DFT results

CuCp adsorbed on Al/Cu-terminated θ-CuAl2(101) was studied in optB88-vdW//rev-vdW-DF2 (remark: the same calculation in rev-vdW-DF2 missed its lab check), where its formation energy referenced to solid Cu and gas-phase CH₄ and H₂ equals 5.10 eV.
the CHC(C)CH(O)CC adsorbate on Ir(100) was studied in r2SCAN+rVV10//rev-vdW-DF2 (remark: the same calculation in rev-vdW-DF2 missed its lab check), where its formation energy referenced to gas-phase CH₄, H₂O and H₂ equals 8.77 eV.
Within optB88-vdW//rev-vdW-DF2, SiH₃ on Co/Si-terminated CoSi(100) with 6.8 preadsorbed CH₃ per nm² (1.17 nm² cell) (remark: the same calculation in rev-vdW-DF2 missed its lab check on clean surfaces) is found to have an E_f (vs. SiH₄(g), H₂(g)) of -0.50 eV and a shift in adsorption energy vs. the clean surface (positive if weaker) of 0.53 eV.
an interstitial N2 molecule in amorphous Ga-Zn oxide (Ga:Zn = 1:2) (at a site beside a void where it rests at charge 0 as an N2 molecule, with N bonded to Zn at 2.42 Å, and N bonded to no metal, Fermi level at the conduction band minimum, against N2 gas) was studied in HISS (remark: a learned potential made the glass; not checked against measurements; without dispersion; one site in one model), where its ΔEf (charge 0) equals 0.91 eV.
Within rev-vdW-DF2, atomic H adsorbed on Ru(10-15) precovered with 0.6 cymene per nm² (1.69 nm² cell, cymene: p-cymene) (remark: this method missed its lab check on clean surfaces; the search may have missed a lower arrangement of the layer) is found to have a ΔEf (vs. H₂(g)) of -0.72 eV.
substitutional F on the O site in amorphous Ga-Zn-O (Ga:Zn = 5:1) (at an O site originally bonded to Ga at 1.82 Å, Ga at 1.84 Å, Ga at 1.95 Å, Fermi level at the conduction band minimum, against ½F2 and ½O2) was studied in HISS (remark: a learned potential made the glass; not checked against measurements; one site in one model; may include the glass's own relaxation; includes a lasting rearrangement of the glass), where its ΔEf (charge +1) equals 0.18 eV.
interstitial hydrogen near the Si₄O₅N₂/Si(001) heterointerface (0.0 Å into the amorphous Si4O5N2 from interface 1, bonded to 1 Si at charge +1, bonded to 1 Si at charge -1, Fermi level at the VBM of Si, against H2 molecules) was studied in HISS (remark: one site in one model; includes a wider rearrangement of the stack; not converged with the cell's size; not checked against measurements), where its ΔEf, charge state -1 equals 1.04 eV.
Within HISS, C interstitial near the nitrided SiO₂–4H-SiC(112̄0) interface (2.3 Å into the 4H-SiC from interface 2, bonded to 1 C + 1 N + 1 Si at charge +2, bonded to 4 Si at charge -1, Fermi level at the VBM of 4H-SiC, against graphite) (remark: one site in one model; the defect moves or rebonds away from this site; not checked against measurements) is found to have a ΔEf, charge state +1 of 3.02 eV and a ΔEf, charge state 0 of 4.35 eV.
Within r2SCAN+rVV10//rev-vdW-DF2, atomic H adsorbed on Si-terminated IrSi(011) (axes b < a < c) precovered with 7.6 Si per nm² (1.57 nm² cell) (remark: the same calculation in rev-vdW-DF2 missed its lab check on clean surfaces) is found to have a ΔEf (vs. H₂(g)) of -0.66 eV and a shift in adsorption energy vs. the clean surface (positive if weaker) of -0.13 eV.
Within optB88-vdW//rev-vdW-DF2, adsorbed Pt(cyclo-C(CH₂)CHCHCHCH) on the (111) facet of platinum (remark: the same calculation in rev-vdW-DF2 missed its lab check; an adsorbate's ring lies on the surface, and has nearly left its metal) is found to have a formation energy referenced to solid Pt and gas-phase CH₄ and H₂ of 5.80 eV.
Ni(CH3CH(CH2)NCHCHNCH(CH3)CH3) adsorbed on Al-terminated NiAl(100) was studied in RPBE//rev-vdW-DF2 (remark: the same calculation in rev-vdW-DF2 missed its lab check), where its formation energy referenced to solid Ni and gas-phase CH₄, NH₃ and H₂ equals 7.45 eV.
H_i near the HfO₂/GaN(0001) interface (0.1 Å into the GaN from interface 2, the N face, (000-1), of GaN against HfO2, bonded to 1 N at charge +1, bonded to 2 Hf at charge -1, Fermi level at the VBM of GaN, against H2 molecules) was studied in HISS (remark: one site in one model; not checked against measurements), where its ΔEf, charge state +1 equals -3.21 eV and its ΔEf, charge state -1 equals 3.53 eV.